Computed values

| compound | space group | case | method | wire-grid extinction ratio at 248 nm [dB] | wire-grid transmittance at 248 nm [%] |
|---|---|---|---|---|---|
| Ca3ZnSi2 | Pnma, #62 | - | Meep, on r2SCAN | 21.9 | 44 |
| HfCoGa | P-62m, #189 | - | Meep, on r2SCAN | 29.4 | 49 |
| Ba5Au4 | Cmce | gap: HSE06, wavelength: 248, period: 100, width: 30, height: 150 | Meep, on PBEsol | 23.6 | 44 |
| plumbic oxide (PbO2) | Pnma, #62 | - | Meep, on r2SCAN | 13.4 | 58 |
| chalcopyrite lithium gallium ditelluride | - | gap: HSE06, wavelength: 248, period: 100, width: 30, height: 100 | Meep, on r2SCAN with the gap of HSE06 | 29.4 | 54 |
| Rb3Tl7Bi4 | C2/m, #12 | - | Meep, on r2SCAN+rVV10 | 15.2 | 42 |
| Ag2CuFeO4 | P2/m, #10 | - | Meep, on r2SCAN+U with the gap of HSE06 | 55.5 | 41 |
| AuIrTe4 | P2/m, #10 | - | Meep, on r2SCAN+rVV10 | 25.8 | 46 |